[r2SCAN+D3(BJ)] Nb₂MoSe₆ (P-1): lattice constant a = 3.439 Å, lattice constant b = 7.484 Å, lattice constant c = 8.345 Å
[WC] MoPd₁₂Au₃ (P4/mmm), substitutional Li impurity at the Au site (site 2 of 2), on 1 of 6 sublattice sites: density of states within about 0.4 eV of the Fermi level = 1.021 states/eV per atom
[DFT (LDA)] Hf2VC3 (I4/mmm): density of states within about 0.2 eV of the Fermi level = 0.390 states/eV per atom
[DFT (r2SCAN)] La₂Ni₃AlGe₄ (C222), substitutional As impurity at the Ge site (site 1 of 3), on 1 of 12 sublattice sites: lattice constant a = 5.909 Å, lattice constant b = 5.910 Å, lattice constant c = 10.14 Å, mean distance from the doped site to its 4 nearest neighbours = 2.386 Å, change in volume per atom = 0.131 %
[hybrid DFT (HSE06)] rock-salt yttrium nitride, substitutional Sr impurity at the Y site, on 1 of 27 sublattice sites (remark: doubtful: the k-mesh, or the interpolation on it, may be too coarse): theoretical widest gap near the Fermi level = 1.136 eV [experiment: undoped YN (Fm-3m): band gap 1.5 eV]
[PET-OMat-S+D3(BJ) (machine-learned potential)] K2NaRhF6 (Fm-3m), (110) surface, 5.9 Å film: surface energy = 0.61 J/m²
[PBEsol+D4+SOC] tetragonal cesium strontium chloride (100), film thickness 3.9 Å: surface energy = 0.31 J/m²
[rVV10] ordered PtS₀.₇₅Se₁.₂₅ (Pm): volume = 20.9 Å³ per atom
[EAM (force field)] CoPt₃Ni₂ (010) (Cmmm), film thickness 11.4 Å: surface energy = 2.51 J/m²
[DFT (r2SCAN)] SrPbTeO6 (P312), neutral O interstitial, 27-atom cell, from the pure elements: defect formation energy = 1.38 eV
[hybrid DFT (HSE06)] ordered ZrIn₀.₅Al₀.₅ (P4/mmm), substitutional Zn impurity at the Al site, on 1 of 8 sublattice sites (remark: doubtful: it includes the strain energy of another functional's geometry): substitution energy = 0.59 eV
[BEEF-vdW] V8Pd (I4/mmm): volume = 13.7 Å³ per atom